DFT results

Task: estimate the HSE06@PBE result for tetragonal SnPbF<sub>2</sub>Cl<sub>2</sub> (No. 99).
Answer: calculated bandgap energy 3.53 eV